low-density a-InGaZnO$_4$ model with ρ = 5.53 g·cm⁻³, O atom (bonded to 3 Ga; to 4 Ga without the defect; 2.17 Å from the defect) at an O vacancy holding one H (charge +1; as H on metal; the missing O was bonded to 3 Ga and 1 Zn; nearest metals Ga at 2.1 Å, Zn at 2.2 Å, Ga at 2.4 Å, Ga at 2.5 Å and Ga at 3.1 Å) / HSE06 on r2SCAN geometries (remark: such values missed their lab check; a learned potential made the glass; the structure isn't a minimum in HSE06) / ¹⁷O quadrupole coupling C_Q (eQV_zz/h): 6.34 MHz